DFT results

orthorhombic AuSn<sub>4</sub>(001) contact to post-perovskite CaPtO<sub>3</sub>(011); r2SCAN+rVV10 with HSE06 band edges (remark: this method failed a lab check: a barrier's change between two metals on one substrate); Schottky barrier to the conduction band 1.22 eV; Schottky barrier to the valence band 1.89 eV